First-principles data

Compound  Case  Functional  Remark  Mean polar displacement of Ti along a [Å]  Mean polar displacement of Ti along b [Å]  Mean polar displacement of Ti along c [Å]  Ionic polarization from formal charges [μC/cm²]
anatase TiO2 co-doped with 1 Mg and 2 Sb on Ti sites per 16 formula units  minimum-energy configuration among those examined, symmetry C2, at zero applied stress, ideal anatase axes ordered a ≤ b  DFT (LDA)  not checked against measurements; includes local shifts around the defects  0.010  0.010  0.000  1.6